Compound & Space group & Theory & Result \\
\hline
HgTc$_2$O$_8$ & P$\bar{3}$m1 & r2SCAN + SOC & valence spin splitting 0.00 meV; valence spin splitting coefficient α 0.00 eV Å; conduction spin splitting 0.00 meV; conduction spin splitting coefficient α 0.00 eV Å \\
K$_2$LiScCl$_6$ & P2$_1$/c & r2SCAN+rVV10 shifted to the HSE06 gap & refractive index at long wavelengths 1.72; electronic permittivity 2.95; refractive index at 589 nm 1.75; birefringence at long wavelengths 0.003; birefringence at 589 nm 0.003; Abbe number 36 \\
ErVO4 & I41/amd & DFT-r2SCAN & formation energy -3.32 eV per atom \\
C18H12O14Y2 & P-1 & DFT-HSE06 & calculated least direct gap 4.34 eV; calculated band gap with spin-orbit coupling 4.34 eV \\
Ni$_2$Cu$_5$Zn$_2$ & Cm & DFT-r2SCAN & colour CIELAB (L*) 84; colour CIELAB (a*) 0.00; colour CIELAB (b*) 4; colour CIELAB (C*) 4 \\
ZrTi$_2$NbN$_4$ & P2/m & DFT-r2SCAN & electrons per atom (filled shells, Zr 4d) 2.5; band centre from the Fermi level (filled shells, Zr 4d) -4.59 eV; electrons per atom (filled shells, Ti 3d) 2.4; band centre from the Fermi level (filled shells, Ti 3d) -4.07 eV; electrons per atom (filled shells, Nb 4d) 3.5; band centre from the Fermi level (filled shells, Nb 4d) -4.01 eV \\
Ca$_2$CdSbP & Cmc2$_1$ & r2SCAN+rVV10 shifted to the HSE06 gap & refractive index at 589 nm (along a) 3.68; refractive index at 589 nm (along b) 3.94; refractive index at 589 nm (along c) 3.57 \\
Cu$_6$TiMoSe$_8$ & P$\bar{4}$2m & DFT-HSE06 & calculated band gap 0.26 eV \\
CaAu2O4 & I41/a & DFT-r2SCAN & hole mass (in the ab plane) 5.6 m_e; hole mass (along c) 5.6 m_e \\
Sr$_2$La$_4$Sb$_3$N$_2$ & I4/mmm & r2SCAN+rVV10 & interband ε2 (3 eV) 11; interband ε2 (5 eV) 8.3 \\
Sr$_3$FeScO$_6$ & R$\bar{3}$c & r2SCAN+U shifted to the HSE06 gap & onset of direct absorption at 1 per μm 3.70 eV; calculated onset above band gap 0.28 eV; onset of direct absorption at 10 per μm 4.30 eV; direct absorption at 589 nm 0.00 per μm; efficiency of an ideal solar cell 0.5 μm thick by direct absorption 0.8 % \\
Sc$_2$OsTl & P4/mmm & DFT-r2SCAN & states at Fermi level with spin-orbit coupling 0.29 per eV per atom \\
V2Co3Ga2 & R-3m & DFT-r2SCAN & colour CIELAB (L*) 80; colour CIELAB (a*) -1; colour CIELAB (b*) -4; colour CIELAB (C*) 4 \\
Ta$_2$V$_3$W & R$\bar{3}$m & DFT-r2SCAN & formation energy -0.17 eV per atom \\
Y$_2$Ni$_3$AuSn$_4$ & P$\bar{4}$m2 & DFT-r2SCAN & unscreened plasma energy of free electrons 4.84 eV; least unscreened plasma energy over polarisations 4.50 eV; lowest plasmon 14.41 eV; sunlight absorbed by an opaque piece 44 %; daylight through a 10 nm film 31 %; width of hyperbolic range 0.00 eV \\
IrTeSe & P3m1 & r2SCAN+rVV10 & unscreened plasma energy of free electrons 4.70 eV; least unscreened plasma energy over polarisations 3.74 eV; lowest plasmon 9.27 eV; sunlight absorbed by an opaque piece 47 %; daylight through a 10 nm film 38 %; width of hyperbolic range 0.00 eV \\